First-principles data

PbSbF$_{7}$ (space group P$\bar{1}$, triclinic) was studied in r2SCAN+rVV10, where its computed bandgap energy equals 4.59 eV.
Within r2SCAN+U+rVV10, TiOBr (space group Pmmn) is found to have a computed bandgap energy of 1.30 eV. Experiment gives TiOBr (Pmmn) a band gap of 1.65 eV (bulk).
Within r2SCAN+rVV10, RuOF$_{2}$ (space group Immm, orthorhombic) is found to have a computed bandgap energy of 0.76 eV.
SrFe(PO$_{4}$)F$_{2}$ (space group P2$_{1}$/c, monoclinic) was studied in r2SCAN+U, where its computed bandgap energy equals 2.49 eV.